First-principles data

1. the gas-phase protolysis Cu(P(CH3)3)(acac) + HCOOH → Cu(P(CH3)3)(HCOO) + Hacac, Hacac: acetylacetone (enol), acac: acetylacetonate: collision-limit rate theory on r²SCAN-D4//ωB97X-D3(BJ) (remark: the same calculation in ωB97M-V missed its lab check on rates; no saddle was found, and the real rate may be far lower) log10 of an upper limit on the rate constant (cm³ molecule⁻¹ s⁻¹) at 100 °C in the high-pressure limit -10.2, log10 of an upper limit on the rate constant (cm³ molecule⁻¹ s⁻¹) at 200 °C in the high-pressure limit -9.9, log10 of an upper limit on the rate constant (cm³ molecule⁻¹ s⁻¹) at 300 °C in the high-pressure limit -9.7, log10 of an upper limit on the rate constant (cm³ molecule⁻¹ s⁻¹) at 400 °C in the high-pressure limit -9.6
2. protonolysis reaction Ta(CH3O)5(g) + HCOOH(g) → Ta(CH3O)4(HCOO)(g) + CH3OH(g): collision theory for hard spheres 5 Å across (remark: not checked against measurements; no saddle was found, and the real rate may be far lower) log10 of an upper limit on the rate constant (cm³ molecule⁻¹ s⁻¹) at 100 °C in the high-pressure limit -9.5, log10 of an upper limit on the rate constant (cm³ molecule⁻¹ s⁻¹) at 200 °C in the high-pressure limit -9.4, log10 of an upper limit on the rate constant (cm³ molecule⁻¹ s⁻¹) at 300 °C in the high-pressure limit -9.4, log10 of an upper limit on the rate constant (cm³ molecule⁻¹ s⁻¹) at 400 °C in the high-pressure limit -9.3
3. abstraction Al(CH3)2Cl(g) + GeH3(g) → Al(CH3)2(g) + GeH3Cl(g): collision-limit rate theory on PBE0-D3(BJ)//ωB97X-D3(BJ) (remark: no saddle was found, and the real rate may be far lower) log10 of an upper limit on the rate constant (cm³ molecule⁻¹ s⁻¹) at 100 °C in the high-pressure limit -23.3, log10 of an upper limit on the rate constant (cm³ molecule⁻¹ s⁻¹) at 200 °C in the high-pressure limit -20.4, log10 of an upper limit on the rate constant (cm³ molecule⁻¹ s⁻¹) at 300 °C in the high-pressure limit -18.5, log10 of an upper limit on the rate constant (cm³ molecule⁻¹ s⁻¹) at 400 °C in the high-pressure limit -17.1
4. vapor-phase ligand metathesis of NbH2Cl3 with BH3 giving NbH3Cl2 and BH2Cl: collision-limit rate theory on PW6B95-D3(BJ)//ωB97X-D3(BJ) (remark: not checked against measurements; no saddle was found, and the real rate may be far lower; the pair may be trapped as a complex) log10 of an upper limit on the rate constant (cm³ molecule⁻¹ s⁻¹) at 100 °C in the high-pressure limit -13.3, log10 of an upper limit on the rate constant (cm³ molecule⁻¹ s⁻¹) at 200 °C in the high-pressure limit -12.4, log10 of an upper limit on the rate constant (cm³ molecule⁻¹ s⁻¹) at 300 °C in the high-pressure limit -11.7, log10 of an upper limit on the rate constant (cm³ molecule⁻¹ s⁻¹) at 400 °C in the high-pressure limit -11.2
5. protonolysis reaction SnCl2(g) + H2O2(g) → Sn(OOH)Cl(g) + HCl(g): collision-limit rate theory on PW6B95-D3(BJ)//ωB97X-D3(BJ) (remark: the same calculation in ωB97M-V missed its lab check on rates; no saddle was found, and the real rate may be far lower; a second search found a slower path, over a saddle) log10 of an upper limit on the rate constant (cm³ molecule⁻¹ s⁻¹) at 100 °C in the high-pressure limit -17.4, log10 of an upper limit on the rate constant (cm³ molecule⁻¹ s⁻¹) at 200 °C in the high-pressure limit -15.9, log10 of an upper limit on the rate constant (cm³ molecule⁻¹ s⁻¹) at 300 °C in the high-pressure limit -14.8, log10 of an upper limit on the rate constant (cm³ molecule⁻¹ s⁻¹) at 400 °C in the high-pressure limit -14.0
6. gas-phase oxidative addition Ir(C2H4)Cp + HBr → IrH(C2H4)CpBr: collision theory for hard spheres 5 Å across (remark: not checked against measurements; no saddle was found, and the real rate may be far lower; may be far slower at low pressure) log10 of an upper limit on the rate constant (cm³ molecule⁻¹ s⁻¹) at 100 °C in the high-pressure limit -9.6, log10 of an upper limit on the rate constant (cm³ molecule⁻¹ s⁻¹) at 200 °C in the high-pressure limit -9.5, log10 of an upper limit on the rate constant (cm³ molecule⁻¹ s⁻¹) at 300 °C in the high-pressure limit -9.5, log10 of an upper limit on the rate constant (cm³ molecule⁻¹ s⁻¹) at 400 °C in the high-pressure limit -9.4
7. vapor-phase ligand metathesis of Hf(CH3O)4 with GeH4 giving HfH(CH3O)3 and GeH3OCH3: collision-limit rate theory on PW6B95-D3(BJ)//ωB97X-D3(BJ) (remark: not checked against measurements; no saddle was found, and the real rate may be far lower) log10 of an upper limit on the rate constant (cm³ molecule⁻¹ s⁻¹) at 100 °C in the high-pressure limit -27.8, log10 of an upper limit on the rate constant (cm³ molecule⁻¹ s⁻¹) at 200 °C in the high-pressure limit -23.3, log10 of an upper limit on the rate constant (cm³ molecule⁻¹ s⁻¹) at 300 °C in the high-pressure limit -20.4, log10 of an upper limit on the rate constant (cm³ molecule⁻¹ s⁻¹) at 400 °C in the high-pressure limit -18.4
8. gas-phase silyl group transfer between YCl3 and SiHCl3 producing Y(SiCl3)Cl2 and HCl: collision-limit rate theory on PBE0-D3(BJ)//ωB97X-D3(BJ) (remark: not checked against measurements; no saddle was found, and the real rate may be far lower; a species has a lower isomer; an atom bridges the metal and another atom in the product) log10 of an upper limit on the rate constant (cm³ molecule⁻¹ s⁻¹) at 100 °C in the high-pressure limit -29.6, log10 of an upper limit on the rate constant (cm³ molecule⁻¹ s⁻¹) at 200 °C in the high-pressure limit -25.4, log10 of an upper limit on the rate constant (cm³ molecule⁻¹ s⁻¹) at 300 °C in the high-pressure limit -22.7, log10 of an upper limit on the rate constant (cm³ molecule⁻¹ s⁻¹) at 400 °C in the high-pressure limit -20.8